[LAK on r2SCAN geometries] Si-substituted AlSb (F-43m, Sb-site dopant fraction 6.25%, dopant concentration 1.1×10²¹ cm⁻³), periodic doping, neutral charge state, lattice vectors held at pristine r2SCAN+rVV10 values, SOC off (remark: not checked against measurements): number of free holes per dopant = 1
[RPBE//rev-vdW-DF2] surface reaction SiH₂N(CH₃)₂(a) → N(CH₃)₂(a) + SiH₂(a) on NiSi(010) terminated by both Ni and Si atoms (cell with b < a < c): activation barrier from the adsorbed reactant = 0.19 eV
[BEEF-vdW on rev-vdW-DF2 geometries] adsorbate-free TiN(100), ordered monolayer of the thiol C8H18S (R-SH → RS* + ½ H2, R = octyl), surface density 3.2 molecules per nm², 2 in each cell (remark: this kind of calculation missed its lab check; such changes were mostly too negative): change in work function on coating = 0.92 eV
[HISS] near-interface H interstitial at Al₂SiO₅ on GaN(0001), depth 3.9 Å in GaN from interface 1 between Ga-face (0001) GaN and Al₂SiO₅, coordinated by 1 N at q = +1, by 3 Ga at q = -1 (remark: one site in one model; shallow levels aren't counted; its depth differs with its charge): stable charge with the Fermi level at the VBM of GaN = 1 e, stable charge with the Fermi level at the CBM of GaN = -1 e
[HSE06] θ-Al₂O₃ (C2/m), aluminum-site silicon, charge 0, spin 1/2, on the Al site with 4 O at a mean 1.77 Å, about C1 symmetry, nucleus: Si with 4 O at 1.69 to 1.75 Å, part of the defect and with the most spin (remark: this charge is never the stable one; the isotropic part lacks core polarization): isotropic ²⁹Si hyperfine coupling a = -632 MHz, axial ²⁹Si hyperfine coupling b (A∥ = a + 2b) = -35.5 MHz
[a mean-field microkinetic model on optB88-vdW//rev-vdW-DF2 (worse than guessing on published processes)] Mo deposition on an Mo(111) substrate by thermal ALD with sequential exposures to Mo(CO)₆ and then H₂O, doses: 10 Pa for 2 s then 100 Pa for 10 s, with 5 s purges (remark: this model missed its lab check; the model has no sink for the precursor's carbon, so any that stays limits growth; saturation is unsure, as dense layers rebuild the surface; unlimited, CVD-like growth from an endless supply of gas, with solid C favoured; the precursor alone deposits more if its residues can form a compound): net Mo growth per cycle (100 °C) = 0.27 atoms/nm², net Mo growth per cycle (200 °C) = 190 atoms/nm², net Mo growth per cycle (300 °C) = 14000 atoms/nm², net Mo growth per cycle (400 °C) = 8800 atoms/nm²
[harmonic transition-state theory on r2SCAN+rVV10//rev-vdW-DF2] surface decomposition of SiBr₂I₂* to SiBr₂I* + I* on the Si termination of Mo₅Si₃(110) (remark: the same calculation in rev-vdW-DF2 missed its lab check on barriers; a much lower path may exist; DFT didn't follow the whole path): log10 of the forward rate constant in s⁻¹ (200 °C) = -5.5, log10 of the forward rate constant in s⁻¹ (300 °C) = -2.3, log10 of the forward rate constant in s⁻¹ (400 °C) = 0.0, log10 of the backward rate constant in s⁻¹ (300 °C, per site at unit coverages) = -5.9, log10 of the reaction probability per collision from the gas (300 °C) = -0.1
[HSE06 on r2SCAN geometries] amorphous In-Ga-O with In:Ga = 2:1, O atom (bonded to 2 In and 2 Ga; 2.55 Å from the defect) at an O vacancy (charge 0; the missing O was bonded to 2 In and 2 Ga; nearest metals In at 1.7 Å, Ga at 1.7 Å, In at 2.1 Å, Ga at 2.9 Å and Ga at 3.6 Å) (remark: such values missed their lab check; a learned potential made the glass; includes a lasting rearrangement of the glass): quadrupole coupling C_Q of ¹⁷O = 0.72 MHz
[LAK on r2SCAN geometries] amorphous In-Zn-O with In:Zn = 5:1, O atom (bonded to 4 In at 2.15 to 2.20 Å), defect-free, melt-quenched sample 4 (remark: such values missed their lab check; a learned potential made the glass): quadrupole coupling C_Q of ¹⁷O = 1.66 MHz
[r2SCAN] amorphous InGaZnO_x (In/Ga/Zn molar ratio 2/3/1), O atom (bonded to 1 In and 2 Ga; 2.55 Å from the defect) at an O vacancy with one H 5.5 Å away (charge +1; as H on metal; the missing O was bonded to 1 In and 2 Ga; the metals nearest to the vacant site are Ga at 1.8 Å, Ga at 2.1 Å, In at 2.3 Å, Ga at 2.8 Å and Ga at 3.3 Å) (remark: not checked against measurements; a learned potential made the glass; without the cell's charged background, about 0.2 eV higher per unit of positive charge; with the core hole its sign may differ): initial-state O 1s binding-energy shift (relative to its element's mean in the defect-free film) = 0.03 eV, initial-state O 1s binding-energy shift (relative to the same atom without the defect) = 0.41 eV
[harmonic transition-state theory on RPBE//rev-vdW-DF2] splitting of surface-bound CH₃CH(CH₃)OH into surface-bound CH₃C(CH₃)OH and one hydrogen adatom on ruthenium (0001) precovered with methylcyclopentadienyl at an areal density of 1.9 nm⁻², slab area 1.59 × 10⁻¹⁴ cm² per cell (remark: any barrier to entering the layer is left out; may be too fast, as any rise to the separated fragments isn't counted): log10 of the reaction probability per collision from the gas (300 °C, if the layer doesn't block it) = -16.7
[HSE06] MgO, magnesium vacancy defect complexed with magnesium-site sodium, charge 0, spin 3/2, about Cs symmetry, nucleus: O with 6 Mg at 2.09 to 2.16 Å, 2.77 Å from the atom with the most spin: isotropic ¹⁷O hyperfine coupling a = -3.44 MHz, axial ¹⁷O hyperfine coupling b (A∥ = a + 2b) = -4.36 MHz, quadrupole coupling eQVzz/h of ¹⁷O = -1.44 MHz, field-gradient asymmetry η = 0.35, net spin on the atom (in its Voronoi cell) = 0.075 electrons, net s spin on the atom (in its PAW sphere) = 0.002 electrons
[HISS] V_O near the amorphous-Al₂O₃/SnO(001) interface, depth 1.5 Å in a-Al₂O₃ from interface 2, 3-fold Al-coordinated site, EF = EV(SnO), O₂ molecule as reference (remark: one site in one model; a lower structure may be missing; not checked against measurements): formation energy (charge +2) = 7.28 eV
[HSE06//r2SCAN+rVV10] initially bare Si(100), with buckled dimers (p(2×2)), after adsorbing 6.8 S per nm², reaction 1/2 S2(g) → S(surface), 1.18 nm² cell (remark: r2SCAN+rVV10 missed its lab check on metals; a rebuilt layer, which a real surface needn't reach): mean reaction energy (from zero up to this coverage) = -2.35 eV, mean reaction energy (from 3.4 per nm² up to this coverage) = -2.40 eV
[LAK on r2SCAN geometries] amorphous In-Ga-O with In:Ga = 1:5, Ga atom (bonded to 4 O at 1.87 to 1.90 Å), defect-free, melt-quenched sample 4 (remark: such values missed their lab check; a learned potential made the glass): quadrupole coupling C_Q of ⁷¹Ga = -17.2 MHz
[r2SCAN on HSE06 geometries] alpha-quartz SiO₂ (P3₂21), oxygen-site sulfur complexed with silicon-site aluminum, charge 0, spin 1/2, about C1 symmetry, nucleus: O with 2 Si at 1.61 to 1.62 Å, 3.36 Å from the atom with the most spin (remark: in a test radical the isotropic part was over 25% off the all-electron value): isotropic ¹⁷O hyperfine coupling a = -5.93 MHz, axial ¹⁷O hyperfine coupling b (A∥ = a + 2b) = -1.74 MHz
[r2SCAN] diffusion of the pair of substitutional Ta and a vacancy on Al sites along the Σ5 (210)[001] symmetric tilt grain boundary in L12 Al3Sc (remark: not checked against measurements): segregation energy from the same defect in bulk Al3Sc (negative if bound) = -1.32 eV
[LAK with a full core hole on r2SCAN geometries] amorphous In-Ga-Zn oxide (In:Ga:Zn = 2:1:3), O atom (neighbours Ga at 1.88 Å (which has 5 O), In at 2.19 Å (6 O), In at 2.22 Å (6 O), In at 2.29 Å (6 O)), defect-free, quenched sample 5, 1 eV broadening, energy scale calibrated to ZnO's measured peak (remark: not checked against measurements; a learned potential made the glass): peak cross-section of the O K-edge absorption (1st of 2 peaks) = 1.13 Mb, peak cross-section of the O K-edge absorption (2nd of 2 peaks) = 0.84 Mb
[DD-r2SCAN] HfO₂ (Pca2₁), oxygen-site nitrogen, O site, CN = 4 (Hf), d_avg = 2.18 Å, M = 1 μB (q = 0), 0 μB (q = -1), metastable at q = 0: mass-weighted displacement ΔQ between the charge states (0/-1) = 3.33 amu^½ Å, largest displacement of an atom between the charge states (0/-1) = 0.13 Å
[r2SCAN on r2SCAN+rVV10 geometries] a-InGaZnO₄ (6.9 OH/nm²), adsorbed product of the step O-SiCl3* + H2O → O-SiCl2(OH)* + HCl (earlier: SiCl4 binds at O-H and loses Cl as HCl), coverage = 0.86/nm2 (remark: one small patch, and a learned potential made the glass; the surface is metastable, as it has a lower form; the product may have lower forms): shift of the vacuum level by the adsorbate (relative to the adsorbate-free surface) = 0.43 eV
[LDA on r2SCAN+rVV10 geometries] m-HfO₂ (1̄11) slab in vacuum (P21/c, 6 cation layers), Gd-doped in the first subsurface cation layer, 2 Gd on Hf sites and 1 oxygen vacancy per 44 Å², unpassivated (remark: not checked against measurements; includes a move of the O vacancy to the surface): solution energy (taking up bixbyite Gd2O3 and giving off monoclinic HfO2) = 0.125 eV per Gd, change on doping in the vacuum-level step (face near the dopants minus far face) = -0.32 eV
[r2SCAN] In₂O₃ (amorphous), O atom (bonded to 3 In; 3.98 Å from the defect) at an O vacancy holding one H (charge -1; as H on metal; the missing O was bonded to 4 In; nearest metals In at 1.9 Å, In at 2.2 Å, In at 2.4 Å, In at 2.4 Å and In at 3.4 Å) (remark: not checked against measurements; a learned potential made the glass; it may ionize in a larger cell; metals trap two of the electrons, and in HSE06 such forms are almost never as stable as charge +1; includes a lasting rearrangement of the glass; without the cell's charged background, about 0.2 eV higher per unit of positive charge; with the core hole its sign may differ): initial-state O 1s binding-energy shift (relative to its element's mean in the defect-free film) = -0.25 eV, initial-state O 1s binding-energy shift (relative to the same atom without the defect) = -0.03 eV
[r2SCAN with semicore states] amorphous InGaZnO_x (In/Ga/Zn molar ratio 1/2/1), In atom (bonded to 6 O at 2.07 to 2.38 Å), defect-free, melt-quenched sample 6 (remark: such values missed their lab check, which had only other elements; a learned potential made the glass): quadrupole coupling C_Q of ¹¹⁵In = -241 MHz
[r2SCAN+rVV10] a shorted capacitor of tetragonal (P4mm) PbTiO3 (001) between Rh(001) electrodes, 16 cation planes thick, ending in TiO2 below and PbO above, fcc Rh strained to fit the film, abrupt single-domain model, polarized away from the top interface, planes counted from the interface that the polarization points away from (remark: not checked against measurements): density of states at the Fermi level in cation plane 13 = 0.0035 per eV per cation, density of states at the Fermi level in cation plane 14 = 0.35 per eV per cation, density of states at the Fermi level in cation plane 15 = 0.028 per eV per cation, density of states at the Fermi level in cation plane 16 = 0.14 per eV per cation
[RPBE//r2SCAN+rVV10] clean ZrN(100) surface after uptake of 7.2 H atoms/nm², periodic surface cell, 0.84 nm² in area (remark: a rebuilt layer, which a real surface needn't reach): work function = 4.00 eV, change in work function from the unmodified surface = 1.88 eV
[LAK on r2SCAN geometries] amorphous InGaZnO_x (In/Ga/Zn molar ratio 1/4/1), Ga atom (bonded to 4 O at 1.81 to 1.85 Å), defect-free, melt-quenched sample 3 (remark: such values missed their lab check; a learned potential made the glass; the sign means little, as η is near 1): quadrupole coupling C_Q of ⁷¹Ga = 8.2 MHz
[HISS] rutile TiO2 (P42/mnm), Tc on Ti's site, net spin 1 μB at charge +2 and 2 μB at charge +1 (remark: depends on the cell's size): mass-weighted displacement ΔQ between the charge states (+2/+1) = 2.25 amu^½ Å, largest displacement of an atom between the charge states (+2/+1) = 0.12 Å
[HSE06] wurtzite GaN (P63mc), B on Ga's site next to Mg on Ga's site, in its lowest form at each charge (remark: not checked against measurements): lowest principal value of the elastic dipole (positive if it expands the crystal) (charge 0) = -10.9 eV, middle principal value of the elastic dipole (positive if it expands the crystal) (charge 0) = -5.2 eV, highest principal value of the elastic dipole (positive if it expands the crystal) (charge 0) = 2.9 eV
[r2SCAN] interstitial C at the coincidence interface of B20 CoSi(001) with TiN(001), one solute atom per 0.77 nm², matched at 4:9 surface cells, rotated by 0°, TiN strained by -2.4% and -2.4% (remark: this method missed its lab check; an idealized interface, with no sites tried inside the TiN; r2SCAN probably overstates its magnetism; the host has moments that may be an artifact; the interface was relaxed in a higher electronic state): Rice-Wang change in the work of separation per solute atom (negative if embrittling) (solute on the TiN fracture surface) = 0.90 eV, change in the work of separation per area (solute on the TiN fracture surface) = 0.19 J/m²
[PBEsol] Au monomer at an A step (square microfacet) on Ti(0001) (remark: the same calculation in r2SCAN+rVV10 missed its lab check on barriers): hopping barrier on the upper terrace = 0.140 eV, hopping barrier along the step's foot = 0.287 eV, barrier for descending the step by a hop, from its upper edge = 0.641 eV, Ehrlich-Schwoebel barrier by a hop (descent saddle less terrace saddle) = 0.688 eV, barrier for descending the step by exchange, from its upper edge = 0.275 eV, Ehrlich-Schwoebel barrier by exchange (descent saddle less terrace saddle) = 0.321 eV
[r2SCAN] WSi2 (I4/mmm), Si vacancy: relaxation volume (300-site supercell) = -2.8 Å³
[r2SCAN-D4//ωB97X-D3(BJ)] homogeneous gas-phase protolytic reaction between GaF₂I and HI producing GaFI₂ and HF: reaction enthalpy at 298 K = -40.2 kJ/mol